Computed values

| Crystal | Space group | Method | Remark | B/G | Speed of longitudinal sound waves [km/s] | vt [km/s] | Mean sound speed [km/s] | Debye temperature [K] | κ_min [W m-1 K-1] |
|---|---|---|---|---|---|---|---|---|---|
| LiCa3Si2N5 | C2/c | DFT-r2SCAN | - | 1.67 | 8.15 | 4.70 | 5.22 | 673 | 1.8 |
| Y2PtAg | #11 | DFT-r2SCAN | metallic, and in good metals electrons carry most of the heat | 3.41 | 3.77 | 1.73 | 1.95 | 204 | 0.49 |
| TaWCr2 | #225 | DFT-r2SCAN | metallic, and in good metals electrons carry most of the heat | 2.45 | 5.46 | 2.81 | 3.15 | 388 | 1.1 |
| Sr4Ca3Ag2 | C2/m | DFT-r2SCAN | metallic, and in good metals electrons carry most of the heat | 2.63 | 3.01 | 1.51 | 1.69 | 146 | 0.28 |